We ran vdW-DF2 on C substituting for B in Ba3Pt7B2 in C2/m (1 in 6) (remark: doubtful: it includes the strain energy of another functional's geometry) and found that its substitutional energy is 1.00 eV.
When Se at the Te position in cubic MgPtTe in F-43m, #216 (1 in every 8 substituted) is calculated with revTPSS (remark: doubtful: it includes the strain energy of another functional's geometry), the substitutional energy is 0.32 eV.
When Zr at the Ti position (3-fold site) in trigonal Hf2Ti3N4 in P-3m1, #164 (1 in every 12 substituted) is calculated with r2SCAN+rVV10, the substitutional energy is 0.25 eV.
We ran PBEsol on Ge at the Al position in tetragonal TiMo5Al2 in P-4m2, #115 (1 in every 8 substituted) and found that its substitutional energy is -0.38 eV.
We ran PET-OMAD-S (machine-learned potential) on Zr at the Ca position in tetragonal CaMgY2 in P4mm, #99 (1 in every 8 substituted) and found that its substitutional energy is 0.78 eV.
We ran r2SCAN+SOC on Te at the S position (site 1 of 3) in hexagonal Y3CuSiS7 in P6_3, #173 (1 in every 28 substituted) (remark: doubtful: it includes the strain energy of another functional's geometry) and found that its substitutional energy is 1.83 eV.
We ran HSE06 on Hf at the Nb position in palmierite-type Ba3Nb2O8 in R-3m, #166 (1 in every 4 substituted) (remark: doubtful: it includes the strain energy of another functional's geometry) and found that its substitutional energy is 2.64 eV.
We ran r2SCAN on As substituting for S (next to 1 Cu, 1 Mn and 2 Zr) in CuMnZrS4 in Imma (1 in 16) and found that its substitutional energy is 2.05 eV.
We ran r2SCAN on Hf at the Ca position in orthorhombic Ca2RhPt3Si4 in C222, #21 (1 in every 6 substituted) and found that its substitutional energy is 0.83 eV.
We ran r2SCAN on Fe substituting for Mg in BaMgBiF in P4/nmm (1 in 8) and found that its substitutional energy is 2.03 eV.
When Sb at the As position (site 1 of 2) in tetragonal Sc8GeAs5 in I-4, #82 (1 in every 10 substituted) is calculated with SCAN+rVV10 (remark: doubtful: it includes the strain energy of another functional's geometry), the substitutional energy is 1.06 eV.
We ran PBEsol on Zr at the Ca position in orthorhombic CaCuIn2 in Cmcm, #63 (1 in every 8 substituted) and found that its substitutional energy is 1.03 eV.